First-principles data

## H at the Ir/β-Si3N4 coincidence phase boundary, (111) plane of Ir against (0001) plane of β-Si3N4, minimum-energy interstitial site, 1 solute atom/1.60 nm², supercell matching 25:3 surface cells, rotation θ = 30°, ε(Si3N4) = 3.2%, 3.2%
r2SCAN meta-GGA results
remark: not checked against measurements; an idealized interface, with no sites tried inside the Si3N4
segregation energy relative to an interstitial site in bulk Ir (negative = favorable segregation): -2.00 eV

## H segregant at the N-terminated Ir(111)/WC-type TaN(0001) coincidence interface, areal solute density 1/1.02 nm⁻², commensurate 16:13 surface cells, θ = 13.9°, ε(TaN) = 2.7%, 2.7%
r2SCAN meta-GGA results
remark: not checked against measurements; an idealized interface, with no sites tried inside the TaN
minimum segregation energy over all sites, relative to an interstitial site in bulk Ir (negative if bound): -1.48 eV